Formula  Symmetry  System  Functional  Calculated band-gap energy [eV]
BaCaZnP2  Cmc21  (100) surface, 8.3 Å film  HSE06  1.47
rhombohedral ErRbO$_2$(11$\bar{2}$0) slab  R$\bar{3}$m, #166  3.4 Å thin film  HISS  4.14